DFT results

When the reaction MoCp2Cl2* → MoCpCl2* + (Cp)* on Mo(110) precovered with 6.8 Cl per nm² (slab cell with a surface area of 1.75 nm²) is calculated with harmonic transition-state theory on r2SCAN+rVV10//rev-vdW-DF2 (remark: the same calculation in rev-vdW-DF2 missed its lab check on clean surfaces' barriers; the path may rise further; any barrier to entering the layer is left out; only an estimate, as no saddle converged; may be too fast, as any rise to the separated fragments isn't counted), the log10 of the reaction probability per collision from the gas (300 °C, if the layer doesn't block it) is -2.8.
We ran harmonic transition-state theory on optB88-vdW//rev-vdW-DF2 on the reaction Ru(C2H5)Cp(CO)2* → RuCp(CO)2* + C2H5* on Ru(10-15) precovered with 8.9 CO per nm² (slab cell with a surface area of 1.69 nm²) (remark: the same calculation in rev-vdW-DF2 missed its lab check on clean surfaces' barriers; the barrier may be far too high, as the path may not begin at the reactant's lowest pose; any barrier to entering the layer is left out; may be too fast, as any rise to the separated fragments isn't counted) and found that its log10 of the reaction probability per collision from the gas (300 °C, if the layer doesn't block it) is 0.0.
When the reaction H2O2* → 2 OH* on Ir(111) precovered with 2.9 PF3 per nm² (1.03 nm² cell) is calculated with harmonic transition-state theory on RPBE//rev-vdW-DF2 (remark: any barrier to entering the layer is left out), the log10 of the reaction probability per collision from the gas (300 °C, if the layer doesn't block it) is -3.4.